{"compound": "low-density amorphous InGaZnO4 (4.75 g/cm³)", "system": "O atom (bonded to 1 Ga and 2 Zn; 3.80 Å from the defect) at interstitial H (charge +1; as a hydroxyl; nearest metals In at 2.5 Å, In at 2.5 Å, Zn at 2.6 Å, In at 2.7 Å and In at 2.7 Å)", "method": "HSE06 on r2SCAN geometries", "remark": "such values missed their lab check; a learned potential made the glass", "quadrupole coupling C_Q of ¹⁷O [MHz]": 4.42}